Calculated properties

Crystal; Case; Functional; Remark; Initial-state O 1s core-level binding energy shift relative to the O average in the defect-free film [eV]; Initial-state ΔBE(O 1s) vs. the same atom without the defect [eV]
amorphous In-Ga-Zn-O (In:Ga:Zn = 5:1:3); "O atom (bonded to 3 In; 3.60 Å from the defect) at an O vacancy (charge 0; the missing O was bonded to 2 In, 1 Ga and 1 Zn; nearest metals In at 1.7 Å, In at 1.9 Å, Zn at 2.6 Å, Ga at 3.2 Å and Ga at 3.3 Å)"; r²SCAN; "not checked against measurements; a learned potential made the glass; with the core hole its sign may differ"; -0.35; -0.25
amorphous In-Zn-O with In:Zn = 1:3; "O atom (bonded to 4 Zn; 3.94 Å from the defect) at an O vacancy (charge +2; the missing O was bonded to 4 Zn; nearest metals Zn at 2.2 Å, Zn at 2.4 Å, Zn at 2.5 Å, Zn at 2.8 Å and Zn at 3.5 Å)"; r²SCAN; "not checked against measurements; a learned potential made the glass; without the cell's charged background, about 0.2 eV higher per unit of positive charge; with the core hole its sign may differ"; 0.20; 0.19
amorphous In-Ga-O with In:Ga = 2:1; "O atom (bonded to 3 In and 1 Ga; 2.50 Å from the defect) at an O vacancy holding two H (charge 0; as two H on metals; the missing O was bonded to 4 In; nearest metals In at 2.2 Å, In at 2.2 Å, In at 2.3 Å, In at 2.4 Å and Ga at 3.7 Å)"; r²SCAN; "not checked against measurements; a learned potential made the glass; with the core hole its sign may differ"; 0.06; -0.03
amorphous In-Ga-Zn oxide (In:Ga:Zn = 3:2:1); "O atom (bonded to 2 In and 2 Ga; 3.62 Å from the defect) at interstitial H (charge -1; as a hydroxyl; nearest metals Ga at 2.5 Å, In at 2.7 Å, In at 2.9 Å, In at 2.9 Å and In at 3.0 Å)"; r²SCAN; "not checked against measurements; a learned potential made the glass; it may ionize in a larger cell; metals trap two of the electrons, and in HSE06 such forms are almost never as stable as charge +1; includes a lasting rearrangement of the glass; without the cell's charged background, about 0.2 eV higher per unit of positive charge; with the core hole its sign may differ"; 0.22; -0.14
amorphous Ga-Zn-O with Ga:Zn = 5:1; "O atom (bonded to 2 Ga and 1 Zn; 2.85 Å from the defect) at an O vacancy (charge +2; the missing O was bonded to 3 Ga; nearest metals Ga at 1.9 Å, Ga at 2.6 Å, Ga at 2.8 Å, Ga at 3.0 Å and Ga at 3.0 Å)"; r²SCAN; "not checked against measurements; a learned potential made the glass; includes a lasting rearrangement of the glass; without the cell's charged background, about 0.2 eV higher per unit of positive charge; with the core hole its sign may differ"; -0.03; 0.33
amorphous In-Zn-O with In:Zn = 1:5; "O atom (bonded to 4 Zn; 3.09 Å from the defect) at an O vacancy with one H 3.5 Å away (charge -1; as H on metal; the missing O was bonded to 1 In and 3 Zn; the metals nearest to the vacant site are In at 1.6 Å, Zn at 1.9 Å, Zn at 2.6 Å, Zn at 2.6 Å and Zn at 3.0 Å)"; r²SCAN; "not checked against measurements; a learned potential made the glass; metals trap two of the electrons, and in HSE06 such forms are almost never as stable as charge +1; includes a lasting rearrangement of the glass; without the cell's charged background, about 0.2 eV higher per unit of positive charge; with the core hole its sign may differ"; 0.16; 0.00
amorphous Ga-Zn-O with Ga:Zn = 1:2; "O atom (bonded to 4 Zn; 3.28 Å from the defect) at an O vacancy holding one H (charge -1; as H on metal; the missing O was bonded to 1 Ga and 2 Zn; nearest metals Zn at 1.5 Å, Ga at 1.6 Å, Zn at 1.9 Å, Ga at 3.2 Å and Zn at 3.2 Å)"; r²SCAN; "not checked against measurements; a learned potential made the glass; metals trap two of the electrons, and in HSE06 such forms are almost never as stable as charge +1; without the cell's charged background, about 0.2 eV higher per unit of positive charge; with the core hole its sign may differ"; -0.27; -0.34
amorphous In-Ga-Zn oxide (In:Ga:Zn = 2:1:2); "O atom (bonded to 2 In, 1 Ga and 1 Zn; 3.18 Å from the defect) at interstitial H (charge -1; as a hydroxyl; nearest metals In at 2.6 Å, Zn at 2.6 Å, Zn at 2.6 Å, In at 2.7 Å and In at 2.8 Å)"; r²SCAN; "not checked against measurements; a learned potential made the glass; it may ionize in a larger cell; metals trap two of the electrons, and in HSE06 such forms are almost never as stable as charge +1; without the cell's charged background, about 0.2 eV higher per unit of positive charge; with the core hole its sign may differ"; -0.36; 0.00
amorphous InGaZnO4 (cooled at 3 K/ps); "O atom (bonded to 1 In, 1 Ga and 2 Zn; 3.80 Å from the defect) at an O vacancy (charge 0; the missing O was bonded to 2 In and 1 Ga; nearest metals In at 1.4 Å, In at 2.3 Å, Ga at 2.4 Å, In at 3.1 Å and Zn at 3.2 Å)"; r²SCAN; "not checked against measurements; a learned potential made the glass; with the core hole its sign may differ"; 0.38; 0.04
amorphous Ga-Zn-O with Ga:Zn = 1:1; "O atom (bonded to 2 Ga and 1 Zn; 2.89 Å from the defect) at an O vacancy holding two H (charge +2; as one H on metal and a hydroxyl; the missing O was bonded to 2 Ga and 1 Zn; nearest metals Zn at 1.7 Å, Ga at 1.8 Å, Ga at 3.0 Å, Ga at 3.1 Å and Ga at 3.6 Å)"; r²SCAN; "not checked against measurements; a learned potential made the glass; includes a lasting rearrangement of the glass; without the cell's charged background, about 0.2 eV higher per unit of positive charge; with the core hole its sign may differ"; 0.26; 0.15
amorphous In-Ga-Zn-O (In:Ga:Zn = 1:3:6); "O atom (bonded to 4 Zn; to 1 Ga and 3 Zn without the defect; 2.44 Å from the defect) at an O vacancy (charge +2; the missing O was bonded to 1 Ga and 2 Zn; nearest metals Zn at 1.8 Å, Ga at 2.4 Å, Zn at 2.5 Å, Zn at 2.7 Å and Ga at 2.8 Å)"; r²SCAN; "not checked against measurements; a learned potential made the glass; includes a lasting rearrangement of the glass; without the cell's charged background, about 0.2 eV higher per unit of positive charge; with the core hole its sign may differ"; 0.03; -0.03
amorphous In-Ga-Zn-O (In:Ga:Zn = 2:3:1); "O atom (bonded to 2 In and 1 Zn; 2.89 Å from the defect) at an O vacancy holding one H (charge +1; as H on metal; the missing O was bonded to 2 Ga and 1 Zn; nearest metals Ga at 1.7 Å, Zn at 2.2 Å, Ga at 2.2 Å, Zn at 2.8 Å and Ga at 3.2 Å)"; r²SCAN; "not checked against measurements; a learned potential made the glass; includes a lasting rearrangement of the glass; without the cell's charged background, about 0.2 eV higher per unit of positive charge; with the core hole its sign may differ"; -0.37; 0.20